Calculated properties

Task: estimate the HISS+SOC result for the monoclinic Au2In2Sn(010) surface in P21/m (4.7 Å slab).
Answer: E_vac − E_F 4.45 eV